Computed values

Formula & Space group & Case & Method & Remark & Result \\
\hline
B20 NiSi & P213 & +4.5% shear strain between [001] and [110] & r²SCAN & - & density of states within about 0.2 eV of the Fermi level 0.309 states/eV per atom; energy relative to the unstrained cell 5.324 meV/atom; shear stress 3.162 GPa \\
Ba$_{3}$SrCu$_{4}$O$_{8}$ & Cm, #8 & +1% equibiaxial strain in (010) & optPBE-vdW & doubtful & energy relative to the unstrained cell 1.459 meV/atom \\